a-SiO2 terminated by OH at an areal density of 4.1 nm⁻², band of the rock of CH3 bonded to C (mixed with the rock of CH3 bonded to N; the lower in wavenumber of 2 such; one mode per cell) at the reacting site after the step O-H* + (O)2Hf(NEtMe)2* → (O)3Hf(NEtMe)* + HNEtMe (earlier: Hf(NEtMe)4 binds at O-H and loses NEtMe as HNEtMe, then the grafted group loses NEtMe as HNEtMe to another O-H), A_cell = 1.5 nm²; PBEsol (remark: not checked against measurements; one small patch, and a learned potential made the glass; the product may have lower forms; rough, from few k-points); in-plane IR intensity per cell (x + y) 12 km/mol